DFT results

Formula; Symmetry; Case; Functional; Result
V2WZrC4; C2/m, #12; -; HSE03; DOS within ~0.2 eV of E_F 0.344 states/eV per atom
C2I4O2Pt2; C2/c; at 6 GPa; HSE06+D3; V/N 22.4 Å^3/atom